First-principles data

Task: estimate the optB88-vdW//rev-vdW-DF2 result for SiHCl₂* on Co/Si-terminated CoSi(100) bearing 0.6 pre-adsorbed 1,4-diisopropyl-1,4-diazabutadiene (iPr-dad) molecules per nm² (1.56 nm² cell, iPr-dad: 1,4-diisopropyl-1,4-diazabutadiene) (remark: the same calculation in rev-vdW-DF2 missed its lab check on clean surfaces).
Answer: energy of formation from HCl(g), SiH₄(g) and H₂(g) -3.14 eV